monoclinic WMo3O12 [Pm]
functional: PBE+rVV10L
hole effective mass m_h* harmonically averaged over directions: 1.793 m_0

rhombohedral LuTlSSe [R3m]
functional: r²SCAN
hole effective mass m_h* harmonically averaged over directions: 0.319 m_0

Be3MgO4 [Pm]
functional: GGA-PBEsol
remark: doubtful
hole effective mass m_h* harmonically averaged over directions: 2.352 m_0

rhombohedral Li2TaNbSe6 [R3]
functional: GGA-PBEsol
remark: doubtful
hole effective mass m_h* harmonically averaged over directions: 0.320 m_0

Pb2ZrTiO6 [P4/mmm]
functional: WC
hole effective mass m_h* harmonically averaged over directions: 0.431 m_0

tetragonal Cu2InAlTe4 [I-4], +2.4% [110] uniaxial strain, lateral dimensions fixed
functional: DFT-LDA
remark: doubtful: the gap is so narrow that the bands may be inverted
hole effective mass m_h* harmonically averaged over directions: 0.106 m_0

trigonal W2Se3Te [P3m1], 4 GPa
functional: mBJ
hole effective mass m_h* harmonically averaged over directions: 0.838 m_0

tetragonal InAgSi2O6 [I-42m]
functional: revTPSS
remark: doubtful: the gap is so narrow that the bands may be inverted
hole effective mass m_h* harmonically averaged over directions: 1.286 m_0

orthorhombic La2YAl3O9 [Cmmm], +2.4% isotropic strain within the (001) plane
functional: optB88-vdW
hole effective mass m_h* harmonically averaged over directions: 0.879 m_0

rhombohedral Li2HfWO6 [R3]
functional: optB88-vdW
hole effective mass m_h* harmonically averaged over directions: 2.215 m_0

Mg2Zn3O5 [R3m], -2% uniaxial strain along [0001]
functional: PBEsol+D3
hole effective mass m_h* harmonically averaged over directions: 0.807 m_0
strain energy per atom: 2.372 meV/atom
tension-positive uniaxial stress: -3.192 GPa

rhombohedral La4Zr3O12 [R-3], +0.5% isotropic strain within the (0001) plane
functional: GGA-PBEsol
hole effective mass m_h* harmonically averaged over directions: 1.087 m_0
strain energy per atom: 0.687 meV/atom
mean in-plane normal stress in the tension-positive convention: 1.721 GPa